Compound & Case & Method & Remark & Result \\
\hline
amorphous InGaZnO_x (In/Ga/Zn molar ratio 1/1/2) & random O atom, defect-free & r2SCAN with a full core hole & such values missed their lab check; a learned potential made the glass & O K-edge centroid scatter (1σ, 64 sites) 0.23 eV; O K-edge XAS centroid (528–548 eV, 1 eV broadening, calibrated to the measured ZnO peak), averaged over the 5 sites bonded to 2 Ga and 1 Zn 538.71 eV; O K-edge XAS centroid (528–548 eV, 1 eV broadening, calibrated to the measured ZnO peak), averaged over the 3 sites bonded to 1 Ga and 3 Zn 538.81 eV; mean O K-edge centroid energy for O bonded to 2 In, 1 Ga and 1 Zn (5 sites, 528–548 eV window, 1 eV broadening, calibrated against the experimental ZnO peak) 538.54 eV; O K-edge XAS centroid (528–548 eV, 1 eV broadening, calibrated to the measured ZnO peak), averaged over the 6 sites bonded to 2 In and 2 Zn 538.51 eV \\
amorphous In-Zn oxide (In:Zn = 1:2) & random O atom, defect-free & LAK with a full core hole on r2SCAN geometries & such values missed their lab check; a learned potential made the glass & O K-edge centroid scatter (1σ, 56 sites) 0.23 eV; O K-edge XAS centroid (528–548 eV, 1 eV broadening, calibrated to the measured ZnO peak), averaged over the 4 sites bonded to 2 In and 1 Zn 538.16 eV; O K-edge XAS centroid (528–548 eV, 1 eV broadening, calibrated to the measured ZnO peak), averaged over the 17 sites bonded to 2 In and 2 Zn 538.43 eV; O K-edge XAS centroid (528–548 eV, 1 eV broadening, calibrated to the measured ZnO peak), averaged over the 6 sites bonded to 3 In and 1 Zn 538.39 eV; O K-edge XAS centroid (528–548 eV, 1 eV broadening, calibrated to the measured ZnO peak), averaged over the 19 sites bonded to 1 In and 3 Zn 538.33 eV; centroid of the O K-edge X-ray absorption spectrum between 528 and 548 eV, broadened by 1 eV, aligned to the experimental peak of ZnO and averaged over the 3 sites where O is coordinated by 4 Zn 538.55 eV \\